Simulation summary

La5V3O7S6(011) surface [Pmmn], terminated by S over O (out of OS), V (out of VO), half a plane of La, O (out of VO), LaOS, S (out of OS) and O / DFT (r2SCAN) / surface energy γ: 0.8 J m⁻²
ScIr3B4(0001) surface [P6_3/m], terminated by half a plane of B over ScIr3B3 / DFT (r2SCAN) / surface energy γ: 2.5 J m⁻²
InGaSb2 [I-42d], (110) surface, ending in Sb over InGa / r2SCAN+rVV10 / surface energy γ: 0.6 J m⁻²
CuC2N3 (copper(I) dicyanamide) [Cmcm], (110) facet, terminated by N over 2 C / r2SCAN+rVV10 / surface energy γ: 0.2 J m⁻²
MnGaGe(001) surface [P4/nmm], terminated by Ga over Ge / DFT (r2SCAN) / surface energy γ: 1.1 J m⁻²
Zr2Fe3Ge(10-10) surface [P6_3/mmc], terminated by half a plane of Ge over 2 Fe / DFT (r2SCAN) / surface energy γ: 2.2 J m⁻²
ScPtP [Pnma], (100) surface, ending in Sc over Pt / DFT (r2SCAN) / surface energy γ: 1.6 J m⁻²
InSbSe2(10-11) surface [R-3m], terminated by half a plane of In over Se / r2SCAN+rVV10 / surface energy γ: 0.4 J m⁻²